Computed values

According to transition-state theory on RPBE with PBEsol's prefactor, a single Cu adatom at an A step (with a square microfacet), with Co in every second site of its edge, of Cu(111) (remark: the same calculation in r2SCAN+rVV10 missed its lab check on barriers; the added element's arrangement is assumed; the prefactor is assumed, and may be tenfold off) has a rate per path of descending the step by exchange (25 °C) of 1.8e+06 s⁻¹, a rate per path of descending the step by exchange (100 °C) of 2.9e+07 s⁻¹, a rate per path of descending the step by exchange (250 °C) of 7.1e+08 s⁻¹ and a rate per path of descending the step by exchange (400 °C) of 4.2e+09 s⁻¹.
According to transition-state theory on PBEsol with r2SCAN+rVV10's prefactor, one adsorbed Ir atom at an A-type step (square microfacet) of Ir(111) with an alternating Ir–Ti step edge (remark: the same calculation in r2SCAN+rVV10 missed its lab check on barriers; the added element's arrangement is assumed; the prefactor is assumed, and may be tenfold off) has a rate per path of descending the step by exchange (25 °C) of 3.5e+10 s⁻¹ and a rate per path of descending the step by exchange (100 °C) of 8.2e+10 s⁻¹.
According to transition-state theory on r2SCAN+rVV10 with PBEsol's prefactor, a single Rh adatom at an A step (with a square microfacet), with Sn in every second site of its edge, of Rh(111) (remark: this method missed its lab check on barriers; the slab's magnetism may be an artefact; the added element's arrangement is assumed; the prefactor is assumed, and may be tenfold off) has a rate per path of descending the step by exchange (25 °C) of 8.8e+09 s⁻¹, a rate per path of descending the step by exchange (100 °C) of 2.6e+10 s⁻¹ and a rate per path of descending the step by exchange (250 °C) of 8.7e+10 s⁻¹.